Calculated properties

r²SCAN gives hexagonal Cd3Sc (P63/mmc, #194) an E_form of -0.25 eV/atom.

perturbation theory (r2SCAN) gives CuAlTeS (Cc) a high-frequency dielectric constant ε∞ used in the AMSET calculation of 7.5.

r²SCAN gives cubic Ti4O3N (Pm-3m, #221) an E_form of -2.38 eV/atom.

r2SCAN+rVV10 predicts that K2BaSnTe4 (I-42m) has a net magnetization of 0.00 μB per atom.

r²SCAN predicts that hexagonal Zr5Ge3 (P63/mcm, #193) has a bulk modulus B0 of 129 GPa.

r²SCAN gives tetragonal AlZn2Ti5 (P4/mmm, #123) an E_form of -0.25 eV/atom.

r²SCAN gives 1T-titanium ditelluride a G-modulus of 15 GPa and a Young's modulus E of 37 GPa.

r²SCAN gives tetragonal SnFeAg2Te4 (I-42m, #121) a mass per unit volume of 5.85 g/cm^3, a decomposition energy ΔEd (compound minus competing phases) of 31 meV/atom and a cohesive energy of 2.98 eV/atom.

derived from AMSET without the carriers' screening of phonons (r2SCAN's bands fitted to HSE06's, with spin-orbit coupling), and from the phonons' Boltzmann equation (r2SCAN+rVV10) predicts that Pb2Bi2O2S3 (C2/m) has a dimensionless figure of merit at 900 K, optimised over electron concentration, with the phonon thermal conductivity scaled from 300 K of 0.797.

r2SCAN+rVV10 gives CaGa2P2 (P63/mmc) an E_form of -0.81 eV/atom.

r2SCAN+rVV10 predicts that monoclinic In3YS6 (P21/m, #11) has a cell volume per atom of 21.4 Å³/atom.

r2SCAN+rVV10 gives Cs2TaCl4F2 (C2/m) a maximum local magnetic moment of 0.34 μ_B, a magnetization of 0.00 T and an E(lowest non-FM order) − E(FM) of -4 meV per magnetic atom.

r2SCAN+U predicts that tetragonal RhNiLiF6 (P42nm, #102) has a MFP above which phonons contribute half of κL at room temperature from the Boltzmann transport equation with r²SCAN+U of 30.7 nm and a Γ_4ph/Γ_total of heat-carrying phonons at room temperature (r2SCAN+U, BTE) of 9.8 %.

r²SCAN predicts that cubic W3TiN4 (Pm-3m, #221) has a cell volume per atom of 10.0 Å³/atom.

G₀W₀@r2SCAN (with r2SCAN's spin-orbit coupling added) gives orthorhombic GaCdAgTe3 (C2221, #20) a theoretical spin-orbit-corrected G0W0 minimum direct gap of 1.12 eV and a theoretical energy difference between the lowest direct and fundamental quasiparticle gaps (G₀W₀ including spin–orbit coupling) of 0.00 eV.

r²SCAN gives the (21-31) surface of Y3RuO6 (R-3) an E_surf of 1.24 J/m^2.